Computed values

- cubic BN (F-43m) doped with O on 3.12% of the N sites (2.7×10²¹ cm⁻³), periodic array of neutral dopants, at the undoped r2SCAN lattice, no spin-orbit coupling: TASK on r2SCAN geometries (remark: the same calculation in HSE06 missed its lab check) theoretical change in the band gap on doping (between the host-like band edges) -0.027 eV
- β-Ga2O3 (C2/m) with Y on 8.33% of the Ga sites (3.2×10²¹ cm⁻³), periodic array of neutral dopants, site beside 6 O, at the undoped r2SCAN lattice, no spin-orbit coupling: HSE06 on r2SCAN geometries (remark: this method missed its lab check) theoretical change in the band gap on doping (between the host-like band edges) 0.313 eV
- 2H-WSe2 (P63/mmc) with 6.25% of the Se atoms replaced by O (2.0×10²¹ cm⁻³), bulk layered crystal, periodic array of neutral dopants, at the undoped r2SCAN+rVV10 lattice, no spin-orbit coupling: LAK on r2SCAN+rVV10 geometries (remark: the same calculation in HSE06 missed its lab check; other states lie between the host-like edges) theoretical change in the band gap on doping (between the host-like band edges) -0.044 eV
- 2H-phase MoS2 (P63/mmc) with 1% Se-for-S substitution (dopant concentration 3.7×10²⁰ cm⁻³), bulk layered crystal, periodic array of neutral dopants, at the undoped r2SCAN+rVV10 lattice, no spin-orbit coupling: r2SCAN on r2SCAN+rVV10 geometries (remark: the same calculation in HSE06 missed its lab check) theoretical change in the band gap on doping (between the host-like band edges) -0.004 eV
- oxygen-doped AlAs (F-43m) with a dopant concentration of 6.8×10²⁰ atoms/cm³ (3.12% of the arsenic replaced), periodic array of neutral dopants, at the undoped r2SCAN lattice, site symmetry 3m, no spin-orbit coupling: HSE06 on r2SCAN geometries (remark: not checked against measurements; other states lie between the host-like edges) theoretical change in the band gap on doping (between the host-like band edges) 0.089 eV, theoretical gap between the doped cell's filled and empty bands (at the sampled k-points) 0.527 eV
- Cl-doped wurtzite CdSe (P6₃mc) with 6.25% of the Se sites replaced by Cl (1.1×10²¹ cm⁻³), periodic array of neutral dopants, at the undoped r2SCAN+rVV10 lattice, no spin-orbit coupling: HSE06 on r2SCAN geometries (remark: this method missed its lab check) theoretical change in the band gap on doping (between the host-like band edges) -0.173 eV
- Si-doped InAlP2 (P-4m2, 6.25% of Al sites substituted, 6.8×10²⁰ cm⁻³), ordered alloy, periodic array of neutral dopants, at the undoped r2SCAN lattice, no spin-orbit coupling: TASK on r2SCAN geometries (remark: the same calculation in HSE06 missed its lab check; the band edge that is followed isn't the host's outermost in this method) theoretical change in the band gap on doping (between the host-like band edges) -0.051 eV
- R3m γ-InSe with 6.25% Cd_In (Cd concentration 1.1×10²¹ cm⁻³), bulk layered crystal, periodic array of neutral dopants, site beside 3 Se and 1 In (in its layer's lower half, along z), at the undoped r2SCAN+rVV10 lattice, site symmetry 3m, no spin-orbit coupling: r2SCAN on r2SCAN+rVV10 geometries (remark: the same calculation in HSE06 missed its lab check; another form is close in energy, and other methods may prefer it) theoretical change in the band gap on doping (between the host-like band edges) -0.063 eV
- InP (F-43m) with Sb on 3.12% of the P sites (6.1×10²⁰ cm⁻³), periodic array of neutral dopants, at the undoped r2SCAN+rVV10 lattice, no spin-orbit coupling: LAK on r2SCAN geometries (remark: the same calculation in HSE06 missed its lab check) theoretical change in the band gap on doping (between the host-like band edges) -0.052 eV
- Si3Ge (space group P-4m2) with substitutional P occupying 1.04% of the Si sublattice (3.8×10²⁰ atoms/cm³), ordered alloy, periodic array of neutral dopants, site beside 4 Si, at the undoped r2SCAN lattice, site symmetry -42m, no spin-orbit coupling: r2SCAN (remark: the same calculation in HSE06 missed its lab check; another form is close in energy, and other methods may prefer it) theoretical change in the band gap on doping (between the host-like band edges) 0.001 eV
- cubic BN (F-43m) with C on 1.56% of the B sites (1.3×10²¹ cm⁻³), periodic array of neutral dopants, at the undoped r2SCAN lattice, site symmetry 3m, no spin-orbit coupling: TASK on r2SCAN geometries (remark: not checked against measurements; other states lie between the host-like edges) theoretical change in the band gap on doping (between the host-like band edges) -0.055 eV
- thallium-doped InP (F-43m) with a dopant concentration of 6.1×10²⁰ atoms/cm³ (3.12% of the indium replaced), periodic array of neutral dopants, at the undoped r2SCAN+rVV10 lattice, no spin-orbit coupling: LAK on r2SCAN geometries (remark: the same calculation in HSE06 missed its lab check) theoretical change in the band gap on doping (between the host-like band edges) -0.084 eV
- tungsten-doped GeO2 in the rutile (P42/mnm) structure (W on 2.08% of Ge sites, 7.5×10²⁰ W atoms per cm³), periodic array of neutral dopants, at the undoped r2SCAN lattice, site symmetry mmm, no spin-orbit coupling: r2SCAN (remark: the same calculation in HSE06 missed its lab check; another form is close in energy, and other methods may prefer it; dopant states pin the Fermi level, so the carrier count is an estimate) theoretical change in the band gap on doping (between the host-like band edges) 0.101 eV
- AlAs (F-43m) with a substitutional silicon concentration of 1.4×10²¹ cm⁻³ (6.25% of the aluminum sublattice), periodic array of neutral dopants, at the undoped r2SCAN lattice, no spin-orbit coupling: r2SCAN (remark: the same calculation in HSE06 missed its lab check) theoretical change in the band gap on doping (between the host-like band edges) -0.034 eV
- Ge (Fd-3m) with Be on 0.781% of the Ge sites (3.4×10²⁰ cm⁻³), periodic array of neutral dopants, at the undoped r2SCAN lattice, no spin-orbit coupling, conduction band edge taken at L: LAK on r2SCAN geometries (remark: the same calculation in HSE06 missed its lab check) theoretical change in the band gap on doping (between the host-like band edges) -0.049 eV
- BP (F-43m) with a substitutional silicon concentration of 2.7×10²¹ cm⁻³ (6.25% of the phosphorus sublattice), periodic array of neutral dopants, at the undoped r2SCAN lattice, no spin-orbit coupling: r2SCAN (remark: the same calculation in HSE06 missed its lab check) theoretical change in the band gap on doping (between the host-like band edges) -0.130 eV